Computed values

MS-PBEl run on Pd3Ca2Sb2 in #12 finished: DOS within ~0.2 eV of E_F = 0.422 states/eV per atom